Simulation summary

* Ru substituting for Al at the Σ3 (112)[1-10] symmetric tilt grain boundary in RhAl with the CsCl structure, areal solute density 1/0.87 nm⁻²: DFT-r2SCAN (remark: not checked against measurements; a lower, rearranged form isn't counted) ΔE_seg for the lowest-energy segregation site, bulk RhAl substitutional reference (negative = attractive) -0.92 eV